Calculated properties

- TiSi (Pnma), isolated [010] nanowire with a diameter of 0.85 nm, made, 14-atom Ti7Si7 repeat unit, axial transport at 300 K: RPBE on rescaled r²SCAN geometries (remark: not checked against measurements) conductance in the ballistic limit 3.55 G₀, ballistic conductance normalised to cross-sectional area 0.474 ×10¹⁵ S/m², ratio of ballistic conductance per cross-sectional area to that of the bulk 1.88, bulk-normalized conductivity (CRTA, same τ as bulk) 1.25, percentage of ballistic conductance carried by majority-spin electrons 55 %